Computed values

PET-MAD, on structures that it relaxed and DFT didn't run on LuWO4 (space group P2/c), (010) surface (remark: on (010), O next to Lu and W, H to O) finished: energy of H2O's fragments side by side by a learned potential, which relaxed the structures = -0.66 eV
r2SCAN meta-GGA run on Ba-Ag compound BaAg₅ (space group P6/mmm, No. 191), (21-30) slab finished: surface energy = 0.75 J/m2
r2SCAN meta-GGA run on Ti-Mo compound Ti₅Mo₃ (space group Pmm2, No. 25), (001) slab finished: adsorption energy of whole CH4 in r2SCAN = -0.10 eV
band alignment (HSE06, as a correction to r2SCAN+rVV10) run on C₂N₂ (space group Pbca, No. 61), (100) slab, atoms: as cut, against: Si finished: barrier for electrons from silicon by HSE06 = -0.26 eV, barrier for holes from silicon by HSE06 = 5.06 eV, limiting barrier from silicon by HSE06 = -0.26 eV
DD-RSH-CAM run on w-AlN finished: calculated band gap = 6.52 eV; vs expt.: band gap = 6.2 eV (2H, direct)
the study of adsorption in HSE06 (starting from r2SCAN's structures) run on ordered V₂In₀.₅Ga₀.₅C (space group P-6m2, No. 187), (0001) slab finished: adsorption energy of O by HSE06 = -2.482 eV
the study of a defect (r2SCAN+rVV10, against HSE06's band edges) run on Mg₂CdSeS₂ (space group Cmc2₁, No. 36), Cu replacing Mg (Cu_{Mg}) finished: defect's formation energy in mid-gap, under the growth that favours it = 0.58 eV
r2SCAN+rVV10 run on calcium tin selenide CaSnSe₂ (space group P4/mmm, No. 123), neutral Se vacancy defect (v_{Se}) finished: change of the net moment by a vacancy = 0.00 μB
r2SCAN+rVV10 run on ordered Ga₀.₅Al₀.₅N (space group Pna2₁, No. 33), (100) slab finished: semilocal ionisation energy = 6.21 eV, semilocal electron affinity = 2.62 eV
r2SCAN+rVV10 run on Zn8TeSe7 (space group F-43m) finished: bulk modulus = 65 GPa
the study of a defect (r2SCAN, against HSE06's band edges) run on zirconium platinum antimonide Zr₃Pt₃Sb₄ (space group I-43d, No. 220), Mg replacing Zr (Mg_{Zr}) finished: defect's formation energy in mid-gap, under the growth that favours it = 1.30 eV
r2SCAN meta-GGA run on sodium nickel oxide Na₂NiO₃ (space group C2/m, No. 12) finished: bulk modulus = 118 GPa